monoclinic K2RbCsCl4 (P2/m) by WC => energy of formation -2.27 eV per atom
orthorhombic Sn3Si7 (Imm2) by OFR2 => energy of formation 0.13 eV per atom
Cd2HgZnTe4 (R3m) by r2SCAN+SOC (remark: doubtful: it includes the strain energy of another functional's geometry) => energy of formation -0.46 eV per atom
tetragonal InSbS2 (P4/mmm) by MACE-MPA-0 (machine-learned potential) => energy of formation -0.18 eV per atom
cubic RuWTa2 (Fm-3m) by RPA@PBEsol (remark: doubtful: it includes the strain energy of another functional's geometry) => energy of formation -0.31 eV per atom
monoclinic Pb3Sr2BaSe6 (C2/m) by PET-MAD-S 1.6 (machine-learned potential) => energy of formation -1.53 eV per atom
tetragonal Au3Pt (P4/mmm) by HSE06 hybrid DFT => energy of formation 0.01 eV per atom
trigonal AlTa2Zr3C2 (P3m1) by SevenNet-0 (machine-learned potential) => energy of formation -0.52 eV per atom